C₁₃H₁₀N₄O₅ in C2, No. 5 was studied in r2SCAN+D3(BJ), where its calculated bandgap energy equals 2.03 eV.
Within r2SCAN+rVV10, Co4 Ge3 Si3 Ti6 in Amm2, No. 38 (fixed Hf₆Co₄Si₃Ge₃ cell) is found to have a calculated bandgap energy of 0.00 eV.
Within r2SCAN, Mo3S4 in R-3 (-2.25% uniaxial strain along [1-100]) is found to have a calculated bandgap energy of 0.00 eV. In the lab, unstrained Mo3S4 (Mo6PbS8 type, R-3) shows a band gap of 0 eV (a metal, no gap).
Within r2SCAN, Ca1 O1 in P6₃mc, No. 186 is found to have a median ħω of optical transitions of 8.312 eV.
Within PBEsol, Cu1 Ga1 Pd2 in P4/mmm, No. 123 ((001) biaxial strain, ε = -0.8%) (remark: without LO-TO splitting) is found to have a highest-frequency Γ mode without LO–TO splitting of 235 cm^-1.
Within HSE06, In1 La2 O2 in I4/mmm, No. 139 ((001) biaxial strain, ε = +0.8%) is found to have a calculated bandgap energy of 0.00 eV.
Within r2SCAN, Ca1 F6 Tc1 in R-3, No. 148 is found to have a mean atomic volume of 18.2 Å³/atom.
Within PET-OMat-S+D3(BJ) (machine-learned potential), Cd2Zn2SeTe3 in Fmm2 (C2 order) is found to have an energy per atom referenced to the Fmm2 atomic arrangement of 0.175 meV/atom.
Within SCAN+rVV10, IrTeF in P3m1 is found to have a mean atomic volume of 18.4 Å³/atom.
Cl6 Cs1 In1 Pb1 in P312, No. 149 ((0001)-plane biaxial strain: +1.5%, cell clamped out of plane) was studied in r2SCAN, where its energy relative to the unstrained structure equals 1.573 meV/atom and its half-trace of the in-plane stress tensor (compression negative) equals 0.602 GPa.
S2 Se2 Te2 Zr3 in P-3m1, No. 164 ((0001) biaxial strain, ε = +2%) was studied in BEEF-vdW, where its energy relative to the unstrained structure equals 6.380 meV/atom and its half-trace of the in-plane stress tensor (compression negative) equals 1.822 GPa.
Ag1 Cu1 Ni1 Sn1 in Pmmm, No. 47 (fixed AgCuPdSn cell) was studied in r2SCAN+rVV10, where its magnetic moment equals 0.00 μB per atom.
Nb1 O12 Sn2 Ta3 in P1, No. 1 was studied in HSE12s, where its mean atomic volume equals 12.8 Å³/atom.
As2 S2 Se1 in R-3m, No. 166 was studied in rev-vdW-DF2, where its polycrystalline shear modulus in the Voigt-Reuss-Hill approximation equals 27.91 GPa, its aggregate Young's modulus Y (VRH) equals 68.48 GPa, its C11 equals 117.0 GPa, its C12 equals 33.37 GPa and its C13 equals 21.10 GPa.
Within MACE-MPA-0 (machine-learned potential), CoVAl in I4mm is found to have a polycrystalline shear modulus in the Voigt-Reuss-Hill approximation of 81.19 GPa, an aggregate Young's modulus Y (VRH) of 208.9 GPa, a C11 of 240.2 GPa, a C12 of 101.6 GPa, a C13 of 137.9 GPa and a C33 of 237.5 GPa.
Within r2SCAN, Ge1 S2 Sn1 Te2 in P-3m1, No. 164 (remark: doubtful: it includes the strain energy of another functional's geometry) is found to have a formation energy from the elements of -0.20 eV per atom.
Au1 Cu2 In2 Ni1 Zr2 in P-4m2, No. 115 was studied in r2SCAN+rVV10, where its formation energy from the elements equals -0.41 eV per atom.
Within vdW-DF-cx, Hg4SeS3 in Cmmm (remark: doubtful: it includes the strain energy of another functional's geometry) is found to have a formation energy from the elements of -0.27 eV per atom.
Within LDA, Nb3MoRu2 in P4/mmm (remark: doubtful) is found to have a N(E) within ~0.2 eV of EF of 0.798 states/eV per atom.
Within r2SCANh, Hf1 Ir1 Li1 Si1 in F-43m, No. 216 is found to have a calculated bandgap energy of 2.55 eV.
Within PET-OMat-S (machine-learned potential), Cr2NiIr5 in I4/mmm is found to have a bulk modulus K of 282 GPa.
S1 Se1 in P1, No. 1 (external pressure of 1.5 GPa) was studied in HSE06+D3, where its calculated Eg (direct) equals 2.728 eV.
Within PBEsol, Ge6 S1 Se6 Sn1 in R3m, No. 160 is found to have a C44 of 37.15 GPa, a ν_VRH of 0.244, a longitudinal sound velocity vl (polycrystalline) of 3.946 km/s, a speed of sound (shear waves, polycrystal) of 2.295 km/s and a Debye temperature from elastic constants of 270.2 K.
Al1 Co2 Ga1 Ta8 in P422, No. 89 ((001) biaxial strain, ε = -2%) was studied in PBEsol, where its mean atomic volume equals 15.6 Å³/atom.